DFT results

According to HSE03, zinc-blende indium(III) arsenide has a calculated E_gap of 0.29 eV. When InAs (F-43m) is measured, the band gap is 0.36 eV (sphalerite, at Γ).